Calculated properties

When a neutral Si vacancy in Sn2GeSi in P-3m1 (32-atom cell) is calculated with HSE12s, the mean density of states in a window of roughly ±0.4 eV centred on E_F is 0.241 states/eV per atom.

We ran HSE06 on a free-standing 2D crystal of GeO (germanous oxide) and found that its conduction band minimum below the vacuum level is 2.57 eV.

We ran r²SCAN on BaNb7O9 in P4/mmm and found that its mean density of states in a window of roughly ±0.4 eV centred on E_F is 0.234 states/eV per atom.

We ran HSE06 on a free-standing 2D crystal of In3GaTeSe3 (remark: doubtful: it includes the strain energy of another functional's geometry) and found that its ΔE_mix vs. isostructural 2D In3GaSe4 and 2D In3GaTe4 is 10.12 meV per atom.

We ran PBEsol on the (11-20) facet of Nb2GaC (niobium gallium carbide) in R-3m (film thickness 7.8 Å) and found that its mean density of states in a window of roughly ±0.2 eV centred on E_F is 0.678 states/eV per atom.

We ran TASK on the CdGaSbTe(11-20) surface in R3m (film thickness 6.6 Å) and found that its ionization energy is 5.10 eV.

When a neutral Cu-on-Y antisite in Mg3Y3CuSi2 in P-62m (27-atom cell, from the pure elements) is calculated with r²SCAN, the ΔE_f is 2.91 eV.

We ran PBEsol on InSn3Se4 in P4/mmm and found that its C33 is 125.6 GPa, its C44 is 11.85 GPa, its polycrystalline Poisson's ratio ν (Hill average) is 0.307, its v_L (polycrystal) is 3.758 km s⁻¹, its transverse sound velocity v_t of the polycrystalline aggregate is 1.984 km s⁻¹ and its Debye temperature (elastic) is 223.2 K.